First-principles data

Mg2Sc2Ag3 (space group R-3m), Hf substituting for Sc, 1 in 8
functional: HSE06
electronic density of states near the Fermi level (within about 0.4 eV): 0.469 states/eV per atom

GeSbTe3 (space group P21/m), isolated sheet, 1L nanosheet
functional: r2SCAN
calculated Eg: 0.00 eV

rock-salt niobium carbide (space group Fm-3m), Cl_C, on 1 of 16 sublattice sites
functional: r2SCAN
electronic density of states near the Fermi level (within about 0.4 eV): 0.312 states/eV per atom

Ni4InSb (space group Cmcm)
functional: MACE-MPA-0 (machine-learned potential)
lowest zone-center optical phonon frequency (negative if imaginary): 70.82 cm-1

YAgS2 (space group P212121), Br_S (site 2 of 2), on 1 of 16 sublattice sites
functional: HSE06
substitution energy: 1.44 eV

RbY2TlS4 (space group P-6m2)
functional: PBEsol
B0: 49 GPa

ScMnNi3Cu3 (space group R3)
functional: PBEsol+DMFT
long-time d-shell moment in the paramagnet (maximum over sites): 3.637 Bohr magnetons
largest instantaneous d-shell magnetic moment: 3.769 Bohr magnetons

NiIn2GeO6 (space group R3), Fe_Ge, on 1 of 4 sublattice sites
functional: r2SCAN+rVV10
remark: doubtful: it includes the strain energy of another functional's geometry
substitution energy: 1.61 eV

Nb3Ru (space group Cmcm)
functional: PBEsol
E_form: -0.20 eV per atom

HfTa4Ir5 (space group P4/mmm), (110) surface, 4.1 Å film
functional: HSEsol
electronic density of states near the Fermi level (within about 0.2 eV): 0.692 states/eV per atom

Mg3Se2Te (space group Cc), (010) surface, 19.4 Å film
functional: r2SCAN
ionization potential (IP): 6.30 eV

ordered Cd0.5Zn0.5O (space group Pna21), (100) face, 8.8 Å thin film
functional: PBEsol
conduction band minimum below the vacuum level: 5.09 eV

SrCa2Zn2 (space group I4/mmm), (100) face, 9.8 Å thin film
functional: TM
remark: doubtful: it includes the strain energy of another functional's geometry
specific surface energy: 0.60 J/m^2

TiTaMo4 (space group Cmmm), (010) surface, 14.3 Å film
functional: PBEsol
specific surface energy: 4.12 J/m^2

MoRu4Al3 (space group P4/mmm), neutral V_Ru, 32 atoms per supercell
functional: r2SCAN
electronic density of states near the Fermi level (within about 0.4 eV): 0.400 states/eV per atom

CsFeMo2O8 (space group P-3), neutral Mo vacancy, 36-atom cell, from the pure elements
functional: r2SCAN
remark: not the ground state
E_form: 11.29 eV

PtSTe (space group C2/m), neutral O interstitial, 36-atom cell, from the pure elements
functional: rVV10
E_form: -0.93 eV

CsCl-type cobalt aluminide, B_Al, with 6.25% boron
functional: r2SCAN
remark: doubtful: the k-mesh, or the interpolation on it, may be too coarse
electronic density of states near the Fermi level (within about 0.4 eV): 0.446 states/eV per atom

ordered SnTe0.25S1.75, neutral V_S (site 3 of 3) in a sheet, 36 atoms per supercell
functional: r2SCAN
vertical distance between the top and bottom atoms: 3.503 angstrom
average outward displacement of the defect's nearest neighbors: 0.324 angstrom
largest displacement of a host atom: 0.324 angstrom

TaW2S6 (space group Cm), P_S (site 1 of 6), on 1 of 30 sublattice sites
functional: MACE-MPA-0 (machine-learned potential)
remark: doubtful: it includes the strain energy of another functional's geometry
substitution energy: 1.25 eV

ZnPb3Se4 (space group Pm-3m)
functional: r2SCAN
E_form: -0.52 eV per atom

Zr3Ni4Si2Ge2 (space group Cm)
functional: PBEsol
average volume per atom: 14.3 Å³ per atom

ScZr2N3, (10-10)-cut slab, roughly 11 Å in thickness, a {211} face of the cubic parent, outermost nitrogen substituted with oxygen
functional: r2SCAN
electronic density of states near the Fermi level (within about 0.2 eV): 0.343 states/eV per atom

ThMn12 (space group I4/mmm), Fe_Mn (14-fold site), on 1 of 24 sublattice sites
functional: PBEsol
remark: doubtful: the cells may be in different spin or electronic states, so their differences needn't come from the stated change
average distance from the dopant atom to the nearest neighboring atom: 2.284 angstrom
relative variation of the volume per atom: 0.266 %

ordered In0.25Ga0.5Al0.25P (space group P1), Si_P (site 4 of 8), on 1 of 16 sublattice sites
functional: HSE06
calculated maximum gap around the Fermi energy: 0.918 eV
calculated energy gap between occupied and unoccupied states: 0.000 eV

MgCu4Bi (space group F-43m), As substituting for Bi, 1 in 4
functional: PBEsol
electronic density of states near the Fermi level (within about 0.4 eV): 0.324 states/eV per atom

V2Pd3 (space group I4/mmm), (110) face, 7.6 Å thin film
functional: r2SCAN
remark: doubtful
total magnetic moment per atom: 0.15 μ_B/atom

Pt3Au2 (space group P-3m1), neutral V_Au, Au-rich environment, 35 atoms per supercell
functional: HSE06
remark: doubtful: it includes the strain energy of another functional's geometry
E_form: 0.74 eV

HfTa2AlC2 (space group P63/mmc), Ti_Hf, with 12.5% titanium
functional: PBEsol
electronic density of states near the Fermi level (within about 0.4 eV): 0.281 states/eV per atom

La2YIn3Te6 (space group C2/m), neutral V_In (site 1 of 2), 36 atoms per supercell
functional: HSE06
calculated maximum gap around the Fermi energy: 0.750 eV
calculated energy gap between occupied and unoccupied states: 0.000 eV

Y2Pt2Pd4B (space group I4/mmm)
functional: r2SCAN+SOC
electronic density of states near the Fermi level (within about 0.4 eV): 0.338 states/eV per atom

Mg4AgGa5 (space group P4/mmm), (101) face, 11.9 Å thin film
functional: PBEsol
remark: doubtful: the cells may differ in a second way, such as a distortion that only some of them made, so their differences needn't come from the stated change
work function: 3.77 eV